DFT results

Crystal & System & Functional & Remark & W 4f7/2 BE (vs. E$_F$, one-point calibration to experiment) [eV] & Tungsten 4f7/2 core-electron binding energy shift (ΔCEBE) from the same level in the substrate [eV] \\
\hline
clean W(110) & surface W atom (bonded to H and 10 W, and to 2 C of the adsorbate; 0.1 Å above the adsorbate-free surface's top heavy atom) beside the adsorbed product of the step Et* → CH2=CH2* + H* (earlier: Et is adsorbed alone), adsorbed at an areal density of 0.88/nm² & RPBE ΔSCF on r2SCAN+rVV10 geometries & its lab check passed, but had no case like this; the product may have lower forms & 31.39 & 0.00 \\